| Crystal | Case | Method | Remark | Result |
|---|---|---|---|---|
| (0001) face of beta-Si₃N₄ carrying 6.0 NH₂ sites and 6.0 NH sites per nm² | band of the Si-N stretch of NH2 bonded to Si (2 modes per cell) at the reacting site after the step N-H* + Mo(NtBu)2(NMe2)2 → N-Mo(NtBu)2(NMe2)* + HNMe2, cell covering 1.5 square nanometres | rev-vdW-DF2 | not checked against measurements; the product may have lower forms | infrared band strength per cell for out-of-plane polarisation 0.0 km/mol |
| (101) surface of α-cristobalite SiO₂ with 4.9 Q³ silanols/nm² | band of the bend of OH bonded to Hf and Si (one mode per cell) at the reacting site after the step O-HfCl3* + H2 → O-HfHCl2* + HCl (earlier: HfCl4 binds at O-H and loses Cl as HCl), cell covering 1.6 square nanometres | DFT-PBEsol | not checked against measurements; the product may have lower forms; rough, from few k-points | in-plane IR intensity per cell (x + y) 170 km/mol |
| silicon (001) (clean, 2x1 reconstruction) | band of the bend of H bonded to Si and Sn (the higher in wavenumber of 2 such; one mode per cell) at the reacting site after the step SnH4(g) → SnH3* + H* (at neighbouring atoms of two dimers in one row (bare Si and bare Ge)), cell covering 2.4 square nanometres | rev-vdW-DF2 | not checked against measurements; the product may have lower forms | infrared band strength per cell for out-of-plane polarisation 0.3 km/mol |